First-principles data

Within r2SCAN, a neutral Mn vacancy in MnNiP in P-62m (Mn-rich) is found to have a unrelaxed formation energy of 1.03 eV and a change of net moment of 2.9 μB.
A neutral Ti vacancy in Ti4CN3 in Pm-3m (site 1a at 0 0 0, Ti-rich) was studied in r2SCAN, where its unrelaxed formation energy equals 4.40 eV and its change of net moment equals 0.0 μB.
The neutral point defect V_B in Nd2BC in C2/m (B-rich) was studied in r2SCAN+rVV10, where its unrelaxed formation energy equals 3.15 eV.
Within r2SCAN, the neutral point defect V_Ga in ordered GaSb0.125As0.875 in F-43m (site 16e at 0.13 0.13 0.13, Ga-rich) is found to have a unrelaxed formation energy of 3.54 eV.
Within r2SCAN+rVV10, a neutral Mg vacancy in Y2MgSe4 in Fd-3m (Mg-rich) is found to have a unrelaxed formation energy of 5.56 eV and a change of net moment of 0.0 μB.
Within r2SCAN, the neutral point defect V_O in LaSiBO5 in P3_1 (site 3a at 0.55 0.4 0.67, O-rich) is found to have a unrelaxed formation energy of 6.27 eV and a change of net moment of 0.0 μB.
The neutral point defect V_Zn in Y6Zn23P in Fm-3m (site 32f at 0.13 0.13 0.13, Zn-rich) was studied in r2SCAN, where its unrelaxed formation energy equals 0.88 eV.
The neutral point defect V_Hg in stannite-type Cu2HgGeS4 (Hg-rich) was studied in r2SCAN, where its unrelaxed formation energy equals 1.14 eV and its change of net moment equals 0.0 μB.
A neutral Ni vacancy in Y2Ni3Si5 in Ibam (site 4a at 0 0 0.25, Ni-rich) was studied in r2SCAN, where its unrelaxed formation energy equals 2.16 eV and its change of net moment equals 0.0 μB.
The neutral point defect V_F in In(TeO3)F in P2_1/c (F-rich) was studied in r2SCAN+rVV10, where its unrelaxed formation energy equals 5.14 eV and its change of net moment equals 1 μB.
Within r2SCAN+rVV10, the neutral point defect V_Al in ordered AgGa0.5Al0.5Te2 in I-4 (Al-rich) is found to have a unrelaxed formation energy of 3.61 eV.
Within r2SCAN, the neutral point defect V_Ba in BaLa2MnS5 in I4/mcm (Ba-rich) is found to have a unrelaxed formation energy of 7.48 eV and a change of net moment of 0.0 μB.